Task: estimate the r²SCAN result for Rh₂Zr₆N in No. 12.
Answer: distance between the nearest zirconium and nitrogen atoms 2.25 Å and distance between the nearest zirconium and rhodium atoms 2.62 Å

Q: What does r²SCAN give for LaFeSb2 in Pmma?
A: The minimum Fe–Fe interatomic distance is 2.59 Å, the distance between the nearest iron and antimony atoms is 2.68 Å, the minimum Sb–Sb interatomic distance is 3.04 Å and the distance between the nearest lanthanum and antimony atoms is 3.25 Å.

Task: estimate the r²SCAN result for Ga₃Ni₂Ca₂ in No. 12.
Answer: distance between the nearest nickel and gallium atoms 2.40 Å and distance between the nearest calcium and nickel atoms 2.83 Å

Q: What does r²SCAN give for Ag₄CuPd₄ in No. 139?
A: The minimum Ag–Ag interatomic distance is 2.75 Å and the distance between the nearest palladium and copper atoms is 2.78 Å.